First-principles data

Within r2SCAN+rVV10, TiBaSe₃ in No. 20 is found to have a Ti–Se nearest-neighbor distance of 2.41 Å and a Ba–Se nearest-neighbor distance of 3.49 Å. Ag₂Ca₅Sb in No. 140 was studied in r2SCAN meta-GGA, where its closest Ag–Ag contact distance equals 2.79 Å, its Ca–Ag nearest-neighbor distance equals 3.17 Å and its Ca–Sb nearest-neighbor distance equals 3.37 Å. Co3Ir in Cmmm was studied in r2SCAN meta-GGA, where its closest Co–Co contact distance equals 2.56 Å and its Co–Ir nearest-neighbor distance equals 2.56 Å. Ti₂CuBa₃O₈ in No. 12 was studied in r2SCAN+U, where its Ti–O nearest-neighbor distance equals 1.78 Å, its Cu–O nearest-neighbor distance equals 1.98 Å and its Ba–O nearest-neighbor distance equals 2.48 Å. Ru₄V₃Si in No. 166 was studied in r2SCAN meta-GGA, where its Ru–Si nearest-neighbor distance equals 2.50 Å and its V–Ru nearest-neighbor distance equals 2.52 Å. Within r2SCAN meta-GGA, CdHf in No. 129 is found to have a closest Cd–Cd contact distance of 3.06 Å and a closest Hf–Hf contact distance of 3.06 Å. Within r2SCAN+rVV10, PuAgRbSeS₂ in No. 11 is found to have an Ag–S nearest-neighbor distance of 2.53 Å, an Ag–Se nearest-neighbor distance of 2.69 Å, a Pu–S nearest-neighbor distance of 2.71 Å and a Rb–S nearest-neighbor distance of 3.35 Å. Bi₂Pd₃As in No. 36 was studied in r2SCAN meta-GGA, where its Pd–As nearest-neighbor distance equals 2.52 Å and its Pd–Bi nearest-neighbor distance equals 2.79 Å. SnAu₄Sr₅ in No. 123 was studied in r2SCAN meta-GGA, where its Sr–Au nearest-neighbor distance equals 3.28 Å and its Sr–Sn nearest-neighbor distance equals 3.48 Å. Within r2SCAN+rVV10, Hg2BrF3 in C2/m is found to have a Hg–F nearest-neighbor distance of 2.14 Å and a Hg–Br nearest-neighbor distance of 2.50 Å. TiNiPtGa in I-4m2 was studied in r2SCAN meta-GGA, where its Ni–Ga nearest-neighbor distance equals 2.66 Å, its Ti–Ni nearest-neighbor distance equals 2.66 Å and its Ti–Pt nearest-neighbor distance equals 2.66 Å. Within r2SCAN meta-GGA, Ti3CrPd12 in P4/mmm is found to have a Ti–Pd nearest-neighbor distance of 2.68 Å, a closest Pd–Pd contact distance of 2.74 Å and a Cr–Pd nearest-neighbor distance of 2.75 Å.